First-principles data

Within r2SCAN, monoclinic Ba2AgAl (P2_1/m) is found to have a field gradient Vzz (Ag) of -16.2 ×10²¹ V/m², a field gradient's asymmetry (Ag) of 0.10, a field gradient Vzz (Al) of -1.10 ×10²¹ V/m², a field gradient's asymmetry (Al) of 1, a quadrupole coupling size (Al) of 3.89 MHz and a highest NQR line (Al) of 1.03 MHz.

Within r2SCAN, hexagonal CrNiGe (P-62m) is found to have a field gradient Vzz (Cr) of -0.66 ×10²¹ V/m², a field gradient's asymmetry (Cr) of 0.15, a quadrupole coupling size (Cr) of 2.38 MHz, a highest NQR line (Cr) of 1.19 MHz, a field gradient Vzz (Ni) of -1.40 ×10²¹ V/m² and a field gradient's asymmetry (Ni) of 0.92.

Within r2SCAN, LaRhSi2 (R-3m) is found to have a field gradient Vzz (La) of 1.27 ×10²¹ V/m², a field gradient's asymmetry (La) of 0.01, a quadrupole coupling size (La) of 6.34 MHz, a highest NQR line (La) of 1.36 MHz, a field gradient Vzz (Rh) of 4.64 ×10²¹ V/m² and a field gradient's asymmetry (Rh) of 0.01.

orthorhombic LaCuSnS3 (Pnma) was studied in r2SCAN, where its field gradient Vzz (La) equals -6.29 ×10²¹ V/m², its field gradient's asymmetry (La) equals 0.92, its quadrupole coupling size (La) equals 31.3 MHz, its highest NQR line (La) equals 6.11 MHz, its field gradient Vzz (Cu) equals -2.02 ×10²¹ V/m² and its field gradient's asymmetry (Cu) equals 0.06.

YHf3 (P63/mmc) was studied in r2SCAN, where its field gradient Vzz (Y) equals 6.89 ×10²¹ V/m², its field gradient's asymmetry (Y) equals 0.00, its field gradient Vzz (Hf) equals 10.5 ×10²¹ V/m², its field gradient's asymmetry (Hf) equals 0.29, its quadrupole coupling size (Hf) equals 855 MHz and its highest NQR line (Hf) equals 182 MHz.

trigonal Ag2FeGaO4 (P-3m1) was studied in r2SCAN+U, where its field gradient Vzz (Ag) equals -17.8 ×10²¹ V/m², its field gradient's asymmetry (Ag) equals 0.00, its field gradient Vzz (Fe) equals 2.96 ×10²¹ V/m², its field gradient's asymmetry (Fe) equals 0.03, its field gradient Vzz (Ga) equals 3.47 ×10²¹ V/m² and its field gradient's asymmetry (Ga) equals 0.02.

monoclinic Cd2NiTeO6 (P2_1/c) was studied in r2SCAN+U, where its field gradient Vzz (Te) equals 0.94 ×10²¹ V/m² and its field gradient's asymmetry (Te) equals 0.62.

orthorhombic Sc5Ir6Sn (Immm) was studied in r2SCAN, where its field gradient Vzz (Sn) equals 1.12 ×10²¹ V/m² and its field gradient's asymmetry (Sn) equals 0.33.